Computed values

cubic PbTe(100)/rhombohedral YOF(0001)
functional: r2SCAN+rVV10
work of separation: 0.31 J/m²
shortest distance across: 2.92 Å
interface dipole: 0.09 eV

tetragonal AuI(001)/tetragonal AgTaF6(001)
functional: r2SCAN+rVV10
work of separation: 0.36 J/m²
shortest distance across: 2.84 Å
interface dipole: -1.33 eV

orthorhombic LaYO3(001)/cubic CdSe(110)
functional: r2SCAN+rVV10
work of separation: 1.13 J/m²
shortest distance across: 2.15 Å
interface dipole: -1.29 eV

NaCl-type NdN(100)/hexagonal CaP(10-10)
functional: r2SCAN+rVV10
work of separation: 1.08 J/m²
shortest distance across: 2.56 Å
interface dipole: -0.24 eV

bct In(101)/palmierite-type Sr3V2O8(0001)
functional: r2SCAN+rVV10
remark: this method failed a lab check: work of separation
work of separation: 0.49 J/m²

FeB-structured TiSi(001)/Au(111) interface
functional: r2SCAN+rVV10
work of separation: 2.71 J/m²
contact angle: 0 degrees
spacing: 1.77 Å

orthorhombic TiSi(210)/TiSi2(111) [Fddd]
functional: r2SCAN+rVV10
work of separation: 2.63 J/m²
shortest distance across: 2.38 Å
contact potential: -0.14 eV

rutile-type RuO2(110)/hexagonal AuSn(10-11)
functional: r2SCAN+rVV10
work of separation: 1.82 J/m²
shortest distance across: 2.08 Å
contact potential: 1.08 eV

tetragonal AgInS2(101)/tetragonal ZnGeAs2(101), fit 2
functional: r2SCAN+rVV10
work of separation: 0.84 J/m²
shortest distance across: 2.32 Å
interface dipole: 0.85 eV

rhenium diboride-structured ReB2(11−20)/Sb(0001) interface
functional: r2SCAN+rVV10
work of separation: 1.90 J/m²
spacing: 2.27 Å

C2221 BaNb2O6(021) on Fd-3m Si(100)
functional: r2SCAN+rVV10
work of separation: 1.63 J/m²
shortest distance across: 1.65 Å
interface dipole: -1.65 eV

fluorite-structured BaF2(111)/Zr(0001) interface
functional: r2SCAN+rVV10
remark: this method failed a lab check: a work of adhesion's change between two substrates
work of separation: 0.81 J/m²
work of adhesion (at most twice the metal's surface energy): 0.81 J/m²
contact angle: 126 degrees

orthorhombic SrSn(001)/hexagonal Si3N4(10-10)
functional: r2SCAN+rVV10
remark: this method failed a lab check: work of separation
work of separation: 1.63 J/m²

R-3m SrSn2As2(0001) on F-43m AlSb(111)B
functional: r2SCAN+rVV10
remark: this method failed a lab check: work of separation
work of separation: 0.85 J/m²

tetragonal AgInSe2(110)/cubic InP(110)
functional: r2SCAN+rVV10
work of separation: 1.26 J/m²
shortest distance across: 2.39 Å
interface dipole: 0.27 eV

cubic ZnSe(110)/hexagonal WSe2(0001)
functional: r2SCAN+rVV10
work of separation: 0.24 J/m²
shortest distance across: 3.52 Å
interface dipole: 0.07 eV